Computed values

According to optB86b-vdW, Ba2Mg4Se5S [C2, no. 5] has a calculated VBM–CBM gap of 1.65 eV.

According to DFT (PBEsol), Al6AsN5 [P31m, no. 157] has a calculated VBM–CBM gap of 2.75 eV.